DFT results

[r2SCAN+rVV10] initially clean monoclinic HfO₂(1̄11) with 3.1 HF per nm² adsorbed, cell area 1.31 nm² (remark: a rebuilt layer, which a real surface needn't reach; from a provisional projection): average O-Hf back-bond ICOHP before surface modification (bonds that stay intact, surface O that receives 1 added H) = -6.37 eV, final-state average ICOHP of the unbroken back bonds to Hf of surface O atoms having 1 added H neighbors = -4.44 eV